Simulation summary

| Compound | Symmetry | Case | observed | Method | Remark | Result |
|---|---|---|---|---|---|---|
| amorphous In-Ga oxide (In:Ga = 1:1) | - | H atom (neighbours Ga at 1.69 Å (which has 4 O), In at 2.05 Å (5 O); nearest O at 2.56 and 2.75 Å) at an O vacancy holding one H (charge +1; as H on metal; the missing O was bonded to 3 In and 1 Ga; nearest metals Ga at 1.8 Å, In at 2.3 Å, In at 2.4 Å, Ga at 3.2 Å and In at 3.3 Å) | - | LAK on r²SCAN geometries | such values missed their lab check, which had only other elements; a learned potential made the glass | ²H quadrupole coupling C_Q (eQV_zz/h) 0.059 MHz; quadrupole asymmetry parameter η 0.22 |
| B4 ZnO | - | Rh incorporated on the Zn sublattice, total spin moment of 2 μB in the +1 charge state and 3 μB in the 0 charge state | - | DD-r²SCAN + one-dimensional multiphonon theory with HSE06 coupling | a lower electronic state was found; one vibration describes it poorly; other routes probably dominate; such values missed their lab check badly, and real capture can be far faster | direct NMP electron capture cross section, 300 K, charge state +1 8.8e-15 cm² |
| α-quartz SiO2 | P3221 | vacancy of Si next to interstitial H, charge +1, spin 1, about C1 symmetry, nucleus: Si with 4 O at 1.61 to 1.62 Å, 3.29 Å from the atom with the most spin | - | PBEsol on HSE06 geometries | the isotropic part lacks core polarization | isotropic hyperfine interaction with the ²⁹Si nucleus 0.08 MHz; anisotropic ²⁹Si hyperfine constant b (A∥ = a + 2b) -0.31 MHz |
| Rh | #225 | (211) surface | Rh (Fm-3m): work function = 4.98 eV (thermionic emission) | rev-vdW-DF2 | not checked against measurements | vacuum work function 5.14 eV |
| amorphous In-Zn-O with In:Zn = 1:3 | - | O atom (bonded to 1 In and 3 Zn; 3.73 Å from the defect) at interstitial H (charge -1; as H on metal; nearest metals Zn at 1.6 Å, Zn at 1.9 Å, In at 2.9 Å, Zn at 3.0 Å and Zn at 3.0 Å) | - | HSE06 on r²SCAN geometries | such values missed their lab check; a learned potential made the glass; usually not the lowest form at this charge | oxygen-17 quadrupolar coupling C_Q 1.96 MHz |
| the reaction COOH* → CO2* + H* on N/Ti-terminated TiN(100) | - | - | - | rev-vdW-DF2 | - | d(O–H) at the transition state for the bond being cleaved 1.21 Å; magnitude of the TS imaginary frequency with the slab atoms held fixed 1187 cm⁻¹; net charge on the adsorbate at the saddle point (Bader partitioning) -0.05 e; zero-point energy correction to the forward activation energy -0.09 eV |
| bare (111) face of copper | - | reaction Ru(EtCp)2 → C14H17Ru* + H* (by C-H scission; Ru(EtCp)2 = bis(ethylcyclopentadienyl)ruthenium) at a full inhibitor layer of pyridine (bound by pyridine → C5H4N* + ½ H2; 4.7 per nm²), less one molecule per cell,, 1.48 nm² supercell, gas pressure 10 Pa | - | transition-state theory on rev-vdW-DF2//r²SCAN+rVV10 | not checked against measurements; an unconfirmed saddle; with estimated vibrations | Arrhenius activation energy of the reaction from the adsorbed state at 250 °C 2.02 eV; log10 of the first-order rate constant for reaction of the adsorbed species, in s⁻¹, at 250 °C -5.5; log10 of the reverse rate constant in s⁻¹ at 250 °C 8.7; log10 γ (γ = reaction probability per collision) at 250 °C -17.2 |
| gaseous Ni(OAc)2⁺ | - | doublet, cation of: bis(acetato)nickel | - | ωB97X-D3(BJ) | - | stockholder (Hirshfeld) charge on Ni 0.65 e; Hirshfeld charge on each acetato ligand 0.18 e; Hirshfeld spin on Ni 1.06; Hirshfeld spin population on each acetato ligand -0.03 |
| aqueous-phase deprotonation step [Au(OH)<sub>3</sub>(H<sub>2</sub>O)] → [Au(OH)<sub>4</sub>]⁻ + H⁺ | - | - | - | ωB97M-V/C-PCM//B3LYP-D4 with no outer waters and a literature proton hydration energy | the same calculation in ωB97M-V/SMD missed its lab check | acid ionization constant (pK_a) at 25 °C 1.3 |
| initially bare monoclinic ZrO2(-111), after replacing 6.8 O per nm² by 2 Cl each | - | 1.33 nm² cell | - | RPBE//r²SCAN+rVV10 | a rebuilt layer, which a real surface needn't reach | change in the vacuum level from the unmodified surface, with potentials aligned deep in the slab 1.56 eV |
| the gas-phase ion-pair formation e⁻ + CFBr3 → CBr3⁺ + F⁻ + e⁻ | - | - | - | PBE0-D3(BJ)//ωB97X-D3(BJ) | not checked against measurements | reaction threshold energy from thermochemistry at 0 K 8.88 eV |
| SrNiGe<sub>2</sub> | #63 | r²SCAN meta-GGA geometry, axes labelled b, a, c from longest to shortest | - | HSE06 | - | ⟨v<sub>F</sub>⟩ 7.38 ×10⁵ m/s |
| the product complex of the gas-phase abstraction InF3 + H → InF2 + HF | - | doublet | - | PW6B95-D3(BJ)//ωB97X-D3(BJ) | not checked against measurements | H − H(separated reactants) at 298 K -192.5 kJ mol⁻¹ |
| Ge(100)-(2×1), with one OH and one H on each dimer, and every OH on the same side of the row | - | band of the Ge-H stretch of GeH bonded to three Ge (one mode per cell) at the reacting site after the step O-H* + Hf(NMe2)4 → O-Hf(NMe2)3* + HNMe2, 1.3 nm² cell | - | PBEsol | not checked against measurements; the product may have lower forms | I<sub>IR</sub> per cell (E ⊥ surface) 11 km/mol |
| HfO<sub>2</sub> | #14 | monoclinic baddeleyite phase, a < b < c, β = 100°, sheared on the (101) plane in the [010] direction, other stresses relaxed to zero | - | RPBE | not checked against measurements | engineering shear strain γ at the ideal shear strength 13.3 % |
| dissociative electron attachment to gas-phase TiCl(OH)<sub>2</sub> forming OH⁻ and TiCl(OH) | - | - | - | CCSD(T)//ωB97X-D3(BJ) | not checked against measurements | reaction threshold energy from thermochemistry at 0 K 3.42 eV |